Calculated properties

HSE06 on r²SCAN geometries predicts that an O atom (bonded to 2 In and 1 Ga; 3.51 Å from the defect) at interstitial H (charge -1; as H on metal; nearest metals Zn at 1.8 Å, In at 1.9 Å, Zn at 2.5 Å, In at 3.4 Å and Zn at 3.5 Å) in InGaZnO4 (amorphous, quench rate = 3 K/ps) (remark: such values missed their lab check; a learned potential made the glass; usually not the lowest form at this charge; includes a lasting rearrangement of the glass) has a nuclear quadrupole coupling constant C_Q of ¹⁷O of 5.80 MHz.
ωB97M-V//ωB97X-D3(BJ) gives cleavage of the PtF5–F bond in gas-phase PtF6 (remark: not checked against measurements) a BDE at 0 K of 1.91 eV.
rev-vdW-DF2 gives an adlayer of CH2CHCH2 on Co/Si-terminated CoSi(100) (1.17 nm² cell) (remark: not checked against measurements; lies above a mixture of thinner and denser layers in rev-vdW-DF2) an E_form per adsorbate (mean, 6.0 nm⁻², reference states CH4(g), H2(g)) of 2.83 eV.
HSE06 gives H interstitial in amorphous Ga-Zn-O (Ga:Zn = 1:5) (model 2 (150 atoms/cell), Fermi level at E_C, reservoir ½H2) (remark: a learned potential made the glass; the activation energy is too high, to judge by measurements) a sum of the lowest formation energy and the long-range migration barrier, charge +1 of 0.46 eV.
rev-vdW-DF2 gives CH3 on Al-terminated θ-CuAl2(001) with 9.6 preadsorbed Cl atoms per nm² (slab cell with a surface area of 1.46 nm²) (remark: this method missed its lab check on clean surfaces; the surface itself rearranges; an adsorbed state may be short-lived; the layer has a lower arrangement that the search missed; may include a further rebuilding of the surface) an adsorption energy ΔE_ads (exothermic negative) of -2.01 eV and a weakening of adsorption relative to the clean surface (positive if weaker) of 0.27 eV.
a collision-limit estimate on r²SCAN-D4//PBE0-D3(BJ) gives the gas-phase reaction In(NH2) → In + NH2 (remark: not checked against measurements; spin-orbit coupling is treated only roughly) a log10 of the upper limit to the high-pressure-limit rate constant (s⁻¹) at 200 °C of -16.2, a log10 of the upper limit to the high-pressure-limit rate constant (s⁻¹) at 300 °C of -10.7 and a log10 of the upper limit to the high-pressure-limit rate constant (s⁻¹) at 400 °C of -6.8.
r2SCAN predicts that P substituting for Si at the coherent interface of C54 TiSi2(001) with O-terminated α-quartz SiO2(0001) (substituting on the most open Si site, one solute atom per 0.59 nm², matched at 1:1 surface cells, rotated by 0.1°, SiO2 strained by -2.9% and -3.4%, with a the shortest axis and c the longest) (remark: not checked against measurements; an idealized interface, with no sites tried inside the SiO2) has a solute segregation energy, referenced to a substitutional site in bulk TiSi2 (negative values favour segregation) of -0.21 eV.
RPBE//rev-vdW-DF2 predicts that the reaction Ni(CH3NC(CH3)NCH2)(Me-amd)* → Ni(Me-amd)* + CH3NC(CH3)NCH2* on Al/Ni-terminated NiAl(110) (Me-amd: N,N'-dimethylacetamidinate) (remark: this method puts whole depositions too far uphill) has a reaction energy E_rxn, non-interacting separate adsorbates of -0.80 eV.
HSE06 (relaxed in HSE06) gives a single H trapped at an O vacancy in amorphous In–Ga–O with an In:Ga cation ratio of 3:1 (n-type limit (E_F at the CBM), references ½O2 and ½H2) (remark: a learned potential made the glass; not checked against measurements; some of its traps are shallow in r2SCAN, and may ionise in a larger cell) a formation energy standard deviation among defect sites, charge -1 of 0.54 eV.
HSE06 ΔSCF on r²SCAN geometries gives O on N's site next to a vacancy of N in Si2N2O (Cmc21) (charge -2, atom: O with 2 Si at 1.64 to 1.71 Å, part of the defect) (remark: such values missed their lab check) an O 1s core-level shift (CLS) referenced to the ideal bulk crystal of -3.05 eV.
r2SCAN gives an O atom (neighbours Ga at 1.88 Å (which has 4 O), Zn at 1.93 Å (4 O), Zn at 1.95 Å (4 O), In at 2.63 Å (4 O); 3.05 Å from the defect) at an O vacancy (charge +1; the missing O was bonded to 1 In and 2 Zn; nearest metals In at 2.0 Å, Zn at 2.5 Å, Zn at 2.9 Å, Zn at 2.9 Å and Zn at 3.0 Å) in amorphous mixed oxide of indium, gallium and zinc in the atomic proportions 1:3:6 (remark: a learned potential made the glass; it may ionize in a larger cell; this form is never the stable one in HSE06) a s-like net spin within the atom's PAW radius of 0.007 electrons and a p contribution to the atom's net spin in its projector augmented-wave (PAW) sphere of 0.037 electrons.
ωB97M-V//ωB97X-D3(BJ) gives the gas-phase dissociation i-C3F7CN⁻ (much stretched) → i-C3F7⁻ + CN (parent molecule: heptafluoroisobutyronitrile) (remark: not checked against measurements) a dissociation energy (T = 0 K) of 3.57 eV.